DFT results

At the r2SCAN+U level, MnHfTa2O6 (space group Imm2) (remark: the magnetic order is undecided) shows a magnetic moment per atom of 0.50 μB/atom.
According to DFT-r2SCAN, MoIrPtAl₇ intermetallic (space group No. 107) has a magnetic moment per atom of 0.10 μB/atom.
At the r2SCAN+rVV10 level, MoSiTe3 (space group R-3) shows a magnetic moment per atom of 0.00 μB/atom.
At the r2SCAN+rVV10 level, NaMoOCl₅ (space group No. 1) shows a magnetic moment per atom of 0.00 μB/atom.